According to PET-OMat-S (machine-learned potential), monoclinic NiP2 has a lowest zone-center optical phonon frequency (negative if imaginary) of 115.2 1/cm, a κ_l,avg (300 K) of 30.44 W/mK and a mean κ_lat of the monoisotopic crystal at T = 300 K of 31.47 W/mK.